Simulation summary

compound; symmetry; case; theory; remark; result
ZrSSe; P3m1, no. 156; two-dimensional (2D) nanosheet, 5 layers thick; r2SCAN meta-GGA; doubtful; conduction band minimum below the vacuum level 5.1 eV
cobalt carbonate (CoCO₃); R3̄c, no. 167; B substitutional on C (B_{C}), 25% B-doped; r2SCAN meta-GGA; not the ground state; "theoretical largest energy gap near the Fermi level 0.982 eV; theoretical highest occupied to lowest unoccupied eigenvalue gap 0.000 eV"
CuAl₃(101̄0); P3̄m1, no. 164; film thickness 9.6 Å; DFT (PBE); doubtful: it includes the strain energy of another functional's geometry; specific surface energy 0.6 J/m2
ZrTaWMoAl₁₂; Pmm2, no. 25; -; DFT (PBEsol); -; volume 16 Å^3/atom